{"compound": "rhombohedral Zn₃InAlS₆", "space_group": "R3m", "method": "evGW0@r2SCAN", "calculated E_gap [eV]": 0.96}
{"compound": "cubic PtAg₃", "space_group": "Pm-3m", "system": "uniaxially strained by -1% along [001]", "method": "WC", "minimum optical phonon frequency ω_min at the Γ point (imaginary modes negative) [cm^-1]": 114.6}
{"compound": "monoclinic CsRbH₂S₂", "space_group": "Pm", "system": "(100) plane strained biaxially by -0.75%", "method": "PBEsol", "average volume per atom [Å³/atom]": 27.5}
{"compound": "cubic PdAl₂", "space_group": "Fm-3m", "method": "r2SCAN", "unit-cell edge length a [Å]": 5.901, "density [g/cm3]": 5.185, "average nearest-neighbor distance [Å]": 2.555}
{"compound": "orthorhombic MgSbAs", "space_group": "Pna2₁", "method": "PBEsol", "remark": "doubtful", "static dielectric constant ε0": 12.8}
{"compound": "tetragonal BeAgVO₄", "space_group": "I-4", "method": "PBEsol", "C33 [GPa]": 102.6, "C44 [GPa]": 26.86, "ν_VRH": 0.335, "speed of sound (longitudinal, polycrystalline) [km/s]": 5.221, "speed of sound (shear waves, polycrystal) [km/s]": 2.598, "Debye temperature from elastic constants [K]": 372.0}
{"compound": "tetragonal Sc₂HfLi", "space_group": "P4/mmm", "method": "HSE06", "calculated E_gap [eV]": 0.00}
{"compound": "monoclinic ordered PtS₁.₂₅Se₀.₇₅", "space_group": "Pm", "method": "HSE06+D3(BJ)", "remark": "doubtful: it relaxed to a cell whose proportions differ from the given one's by over 8%", "calculated smallest direct gap [eV]": 0.661}
{"compound": "monoclinic niobium pentoxide (Nb₂O₅)", "space_group": "C2/m", "system": "uniaxially strained by +2% along [001]", "expt.": "unstrained Nb2O5 (orthorhombic, Pbam): band gap = 3.5 eV", "method": "MS-B86bl", "remark": "doubtful: it relaxed to a cell whose proportions differ from the given one's by over 8%", "calculated smallest direct gap [eV]": 3.021}
{"compound": "orthorhombic RuWO₅", "space_group": "Amm2", "method": "r2SCAN", "formation enthalpy [eV atom⁻¹]": -1.69}
{"compound": "cubic LiVCoAl", "space_group": "F-43m", "method": "HSE06", "average volume per atom [Å³/atom]": 11.5}
{"compound": "hexagonal AgCu₂Sn₂", "space_group": "P-6m2", "system": "in the unit cell of PdCu₂Sn₂", "method": "HSE03", "density of states within about 0.2 eV of the Fermi energy [states/eV per atom]": 0.324}